Computed values

optB88-vdW gives V(In)⁰ (site 1 of 6) in As₅In₆P [P3m1, trigonal] (36-atom cell, from the pure elements) (remark: doubtful: it includes the strain energy of another functional's geometry) a ΔE_f of 3.30 eV.

DFT-r2SCAN gives a neutral Zn interstitial in KZnP [P63/mmc] (under -1% of biaxial strain in the (0001) plane, 24-atom cell, from the pure elements) (remark: doubtful: it includes the strain energy of another functional's geometry) a ΔE_f of 2.39 eV.

revTPSS gives a neutral Al-on-Ga antisite in ScGa2AlN4 [P-42m] (32-atom cell, from the pure elements) (remark: doubtful: it includes the strain energy of another functional's geometry) a ΔE_f of -1.84 eV.

RPBE gives a neutral Cd interstitial in HCdOCl [P63mc] (32-atom cell, from the pure elements) (remark: doubtful: it includes the strain energy of another functional's geometry) a ΔE_f of 3.08 eV.

PET-OMat-S+D3(BJ) (machine-learned potential) predicts that V(Cd)⁰ (next to 1 Se and 3 Te) in ordered CdSe₀.₅Te₀.₅ [R3m, rhombohedral] (28-atom cell, from the pure elements) has a ΔE_f of 2.22 eV.

DFT (LDA) predicts that V(Zr)⁰ in zirconium monophosphide (ZrP) [Fm-3m, cubic] (32-atom cell, P-rich) (remark: doubtful: it includes the strain energy of another functional's geometry) has a ΔE_f of 0.67 eV.

MACE-MPA-0 (machine-learned potential) gives a neutral N vacancy (site 4 of 4) in GaAl5N6 [R3] (48-atom cell, from the pure elements) a ΔE_f of 4.61 eV.

DFT-r2SCAN predicts that a neutral He interstitial in InGa4N5 [I-4] (30-atom cell, from the pure elements) has a ΔE_f of 2.20 eV.